Simulation summary

When OCH₃ on clean Cu(111) (adsorbed without dissociation, 1.14/nm²) is calculated with RPBE, the shortest adsorbate–surface O–Cu distance is 2.07 Å.